Calculated properties

With r2SCAN-L, we obtain for IrPdGe2Si2 [No. 166] a computed band-gap energy of 0.00 eV.
With MACE-MPA-0 (machine-learned potential), we obtain for Zn3Al2O6 [No. 160] an atomic volume of 10.9 Å³ per atom.
With r2SCAN meta-GGA, we obtain for BaPdGa6 [No. 123] (under biaxial strain of +2% in the (001) plane) an atomic volume of 20.7 Å³ per atom.
Calculations on RbCrTeO6 [No. 149] (pressurized to 10 GPa) with DFT (PBEsol) yield a net magnetization of 0.11 μ_B/atom.
Calculations on BaHfSb2O8 [No. 12] (under biaxial strain of +0.75% in the (001) plane) with DFT-LDA (remark: doubtful) yield a hole effective mass (harmonic mean over directions) of 3.436 m_0.
With PET-MAD-S 1.6 (machine-learned potential), we obtain for Ir2CdGa [No. 225] a longitudinal wave velocity of the polycrystalline aggregate of 4.108 km/s, a polycrystalline shear wave velocity of 2.045 km/s and a θD from elastic constants of 275.6 K.
Calculations on TiMo5 [No. 164] with RPA@r2SCAN yield a formation energy per atom of -0.10 eV atom⁻¹.
Calculations on TaW2N3 [No. 155] with DFT (PBEsol) yield an atomic volume of 10.2 Å³ per atom.
With DFT (PBEsol), we obtain for PtCu2Al3 [No. 123] an atomic volume of 13.4 Å³ per atom.
Calculations on HgGeH6 [Fm-3m] with r2SCAN+D3(BJ) yield an electronic DOS in a window of about ±0.2 eV centered on the Fermi energy of 0.120 states/eV per atom.
With DFT (PBEsol), we obtain for AgCu2Al [No. 6] (ε_[010] = +2.4%, uniaxial) an atomic volume of 13.7 Å³ per atom.
Calculations on GaB4P4Sb [No. 44] with DFT (PBEsol) yield an optical reflectivity at a wavelength of 589 nm of 31.62 %, a real part of the complex refractive index at 589 nm of 3.566, an imaginary refractive index (589 nm) of 0.107, a real part of the complex refractive index at 193 nm of 1.750 and an imaginary refractive index (193 nm) of 3.273.
Calculations on CTe2 [No. 136] with r2SCAN+D3(BJ) yield an average electron effective mass of 0.59 m_0.
Calculations on Pb2GeO4 [No. 62] with r2SCAN meta-GGA yield an atomic volume of 16.4 Å³ per atom.
Calculations on ordered Mg0.2Zn0.8Se0.4Te0.6 [No. 160] (ε_[11-20] = -2%, uniaxial) with r2SCAN meta-GGA yield a mean ε_trans of 0.553 %.
With MACE-MPA-0 (machine-learned potential), we obtain for AuAgPd2In [R3m] an atomic volume of 17.8 Å³ per atom.
Calculations on Fr2PdF6 [No. 225] with HSE06 hybrid DFT yield a formation energy per atom of -2.18 eV atom⁻¹.
With DFT (PBEsol), we obtain for RuRh2In3 [No. 139] (I4/mmm-ordered, unlike-pair fraction 67%) (remark: doubtful: the average over energy may be far from the value at the Fermi level itself, and can even change the other way) an electronic DOS in a window of about ±0.4 eV centered on the Fermi energy of 0.339 states/eV per atom.
With r2SCAN meta-GGA, we obtain for ordered CsGa0.5In0.5I3 [No. 123] a formation energy per atom of -1.18 eV atom⁻¹.
With r2SCAN meta-GGA, we obtain for CaFeNiSi2 [No. 119] (under biaxial strain of -1% in the (001) plane) an atomic volume of 14.8 Å³ per atom.
With PET-OMat-S (machine-learned potential), we obtain for W3BC3 [No. 44] an atomic volume of 10.3 Å³ per atom.
With r2SCAN meta-GGA, we obtain for UIn3 [No. 221] (remark: not the ground state) a net magnetization of 0.72 μ_B/atom.
Calculations on Hf2ZrSnS8 [P1] (P1 order) with r2SCAN+D3(BJ) (remark: doubtful) yield an average electron effective mass of 0.54 m_0.
With HSE06 hybrid DFT, we obtain for CaBi2O6 [No. 162] (under biaxial strain of -0.5% in the (10-10) plane) a computed band-gap energy of 2.77 eV.